Calculated properties

We ran r2SCAN+rVV10 on one Zr atom on free-standing monolayer 1H-MoS2 with O in place of both S atoms of one column (at the transition state for passing through) and found that its shortest zirconium–sulfur distance is 2.60 Å and its ΔE_def(sheet) is 8.21 eV.